Calculated properties

PBEsol predicts that a (100) slab of intermetallic PtNi$_{6}$Zn$_{2}$ (No. 12) (3.8 Å film) has an electron work function of 4.46 eV.

vdW-DF3-opt2 predicts that Zr$_{6}$ZnN (zirconium zinc nitride) (No. 2) has an electronic DOS in a window of about ±0.4 eV centered on the Fermi energy of 0.871 states/eV per atom.

r2SCAN predicts that intermetallic Co$_{4}$NiAl$_{3}$ (No. 160) has an electronic DOS in a window of about ±0.2 eV centered on the Fermi energy of 0.721 states/eV per atom, a DOS spin polarization near E$_{F}$ of -56.71 % and a maximum local spin moment of 2.047 μB.

r2SCAN+rVV10 gives intermetallic SrMgSn (No. 62) (remark: doubtful: it includes the strain energy of another functional's geometry) a formation energy of -0.67 eV atom⁻¹.